Simulation summary

DFT-r2SCAN gives TlCoRhO4 (0 0 1) in P21/m, #11 a work function of 4.26 eV.

r²SCAN+rVV10 predicts that Sr2NbO4 (0 0 1) in I4/mmm, #139 has a work function of 2.36 eV.

r²SCAN+rVV10 predicts that V3Si5As (2 0 -1) in C2, #5 has a work function of 4.46 eV.

r²SCAN+rVV10 predicts that the (0001) surface of Ni12GaTe20Cl3 in P-3m1 (no spin) has a work function of 6.14 eV.

DFT-r2SCAN predicts that CrSi2 (1 0 3) in I4/mmm, #139 (no spin) has a work function of 4.60 eV. In the lab, CrSi2 (C40, P6222) shows a work function of 3.9 eV.

DFT-r2SCAN predicts that YNiGa (2 1 0) in Pnma, #62 (no spin) has a work function of 3.44 eV.

DFT-r2SCAN predicts that the (110) surface of Ni3P in I-4 (no spin) has a work function of 4.82 eV.

DFT-r2SCAN gives Au2TiAl (2 1 1) in Fm-3m, #225 a work function of 4.32 eV.

DFT-r2SCAN gives YB6 (2 1 1) in Pm-3m, #221 a work function of 4.42 eV. In experiments on YB6 (Pm-3m), the work function is 2.22 eV (thermionic emission).

DFT-r2SCAN predicts that Pd2Ti4N3 (0001) in P-3m1, #164 has a work function of 4.03 eV.

DFT-r2SCAN gives LaGa6 (1 0 1) in Cmcm, #63 a work function of 4.08 eV.

r²SCAN+rVV10 gives the (310) surface of Zn3AsTe2 in Cmc21 a work function of 5.24 eV.

DFT-r2SCAN predicts that the (01-15) surface of CaScHf2N4 in R-3m has a work function of 2.09 eV.

DFT-r2SCAN gives AcB2C (10-11) in R-3m, #166 a work function of 2.67 eV.

DFT-r2SCAN predicts that TiCoSi (2 1 0) in Pnma, #62 has a work function of 4.62 eV.

DFT-r2SCAN predicts that KMo6N9 (0001) in P-62m, #189 has a work function of 2.58 eV.